With phonons alone in r2SCAN, at 300 K, we obtain for Al4Ni2Li (I4_1/amd) a mean free path of electrons at 300 K in r2SCAN of 15.0 nm.